Simulation summary

near-interface V_Si in a SiO₂/Si₀.₇₅Ge₀.₂₅(001) stack (Si₀.₇₅Ge₀.₂₅ strained to Si), 7.8 Å into Si₀.₇₅Ge₀.₂₅ from interface 1, local environment 1 Ge + 3 Si by TASK (remark: one site in one model; the same calculation in HSE06 missed its lab check) => U_eff (q = +1) 0.28 eV, U_eff (q = 0) 0.55 eV, U_eff (q = -1) 0.31 eV
O interstitial near the o-Hf₀.₅Zr₀.₅O₂(100)/a-Al₂O₃ interface, 4.7 Å into the orthorhombic Hf0.5Zr0.5O2 from interface 2, bonded to 1 Hf + 2 Zr at charge 0, bonded to 2 Hf + 2 Zr at charge -2 by TASK (remark: one site in one model; the defect moves or rebonds away from this site; its depth differs with its charge; the same calculation in HSE06 missed its lab check) => U_eff (q = -1) -0.87 eV
near-interface Hf_Al in an a-HfO₂/a-Al₂O₃ stack, site in the amorphous Al₂O₃ film, 0.4 Å off interface 1, CN = 5 (O) by DFT-HSE06 (remark: one site in one model; not converged with the cell's size; this method missed its lab check) => U_eff (q = 0) 0.05 eV
near-interface O interstitial in SiO₂/Si(111), interface 1, 0.7 Å deep in Si, 2 bonded Si neighbours when charged 0, 2 when charged -2 by DFT-HSE06 (remark: one site in one model; its rebonding leaves an atom further out short of a bond; this method missed its lab check) => U_eff (q = -1) -2.24 eV